{"formula": "InGa4AlP6", "sg": "R3", "xc": "DFT (PBEsol)", "hole mass (harmonic mean over directions) [m_e]": 0.272, "shear modulus (Hill average) [GPa]": 46.24, "Young's modulus (Hill average) [GPa]": 116.6, "elastic constant C11 [GPa]": 148.2, "elastic constant C12 [GPa]": 53.73}
{"formula": "hexagonal ordered Sn0.5Si0.5C", "sg": "P6_3mc", "case": "biaxial ε_∥ = -1.6%, (0001) plane", "xc": "DFT (PBEsol)", "calculated band gap [eV]": 0.9}